- triclinic InZnAg3(010) slab (#2): r²SCAN specific surface energy 0.73 J/m2
- monoclinic ordered MgGeAs0.5P1.5 (#5): Boltzmann equation in r2SCAN+rVV10 Wigner coherence term as a fraction of the total lattice thermal conductivity at 300 K (r2SCAN, Boltzmann transport) 0.55 %, lattice thermal conductivity anisotropy κ_max/κ_min at 300 K (dispersion-corrected r2SCAN) 1.17, minimum over directions of the lattice thermal conductivity (LTC) at 300 K using r²SCAN with a dispersion correction 15.33 W m⁻¹ K⁻¹, mean relative phonon linewidth at 300 K (dispersion-corrected r2SCAN) 0.8 %, direction-averaged lattice contribution to the thermal conductivity at 300 K from Boltzmann transport theory at the r2SCAN level 16.70 W m⁻¹ K⁻¹
- orthorhombic nickelous sulfate (#63): r2SCAN+U thermal-conductivity-weighted median phonon mean free path Λ50 at 300 K (Boltzmann transport, r2SCAN with Hubbard U) 26.9 nm, four-phonon scattering fraction for heat-carrying modes at 300 K from the Boltzmann transport equation with r2SCAN+U 7.4 %, enhancement of lattice thermal conductivity by isotopic purification at 300 K (r2SCAN+U) 1.82 %
- hexagonal GaNiTi (#189): GGA-PBEsol elastic shear modulus 62 GPa, modulus of elasticity in tension 166 GPa
- Y4Ni2InSi4 (C2/m): r²SCAN width of the photon-energy interval showing hyperbolic behaviour 0.00 eV, CIELAB chroma C*ab 4, lightness index L* 76, colour coordinate a* 0.00, b* 4, lowest of the three principal plasma energies 1.98 eV
- CuInSnSe4 (I-4): r2SCAN, quasi-harmonic to first order direction-averaged linear expansion coefficient αL(300 K) computed with the r2SCAN functional 10.6 ppm/°C, average linear thermal expansion coefficient from 300 to 1000 K calculated with r2SCAN 10.9 ppm/°C, thermodynamic Gruneisen parameter γth at T = 300 K from the r2SCAN meta-GGA 0.71, thermal pressure coefficient αK_T at 300 K calculated with r²SCAN 1.03 MPa/K
- orthorhombic Fe4ZrSi2 (#58): r²SCAN compression modulus 149 GPa
- orthorhombic PdLa2Se3 (#62): strained cells' levels (r2SCAN, without spin-orbit coupling) conduction-band deformation potential 1.6 eV
- trigonal Sr3P2O2S6 (#147): a calculation of effective masses (r2SCAN on HSE06's structure, without spin-orbit coupling) splitting between the top two valence bands at the VBM 0.30 eV
- rhombohedral BeNi3Sc2 (#166), spin-orbit: if heavy: linear response in r2SCAN dimensionless e-ph coupling constant 0.33
- orthorhombic MnYSi (#62): r²SCAN maximum on-site magnetic moment 3.65 μ_B, μ0M 0.00 T, absolute value of the spin polarization at EF 0.00 %, energy by which FM order is favored over the best competing order -119 meV per magnetic atom
- monoclinic Y5TeS5 (#12): r²SCAN formation energy from the elements -2.14 eV per atom
- monoclinic FeMnY2O6 (#14): Boltzmann equation in r2SCAN+U proportion of κ_lat due to intermode phonon tunnelling at 300 K (Boltzmann transport, r²SCAN+U) 14.99 %, average phonon linewidth-to-frequency ratio at 300 K from the Boltzmann transport equation with r2SCAN+U 2.88 %
- FeB-type PtY (#62): r²SCAN average volume per atom 22.1 A^3/atom
- Ba4Zr3TiO12 (P4/mmm): HSE formation energy from the elements -3.36 eV per atom
- tetragonal ordered Ti2Ga0.5Al2.5 (#83): r²SCAN average volume per atom 15.8 A^3/atom